DFT results

a-InGaZnO4 (low density, 4.75 g/cc), O atom (bonded to 1 In and 2 Ga at 1.86 to 2.28 Å), non-defective cell, melt-quench realization 2; r2SCAN with semicore states (remark: such values missed their lab check; a learned potential made the glass); ¹⁷O quadrupolar coupling constant C_Q 6.35 MHz
dissociation of gaseous SnH3(NCO) into SnH3 and NCO; PBE0-D3(BJ)//ωB97X-D3(BJ) (remark: not checked against measurements); bond dissociation energy at 0 K 3.83 eV